Simulation summary

Task: estimate the r2SCAN result for the fcc Cu Σ13 (320)[001] symmetric tilt GB with Mn at the boundary (solute in place of Cu, solute density per area 1.45 nm⁻²).
Answer: nearest-neighbor Mn-Cu distance (shortest) 2.69 Å, Mn solute Bader net charge 0.78 e, expansion normal to the boundary relative to the clean boundary 0.05 Å and magnetic moment at the Mn solute site 4.15 μB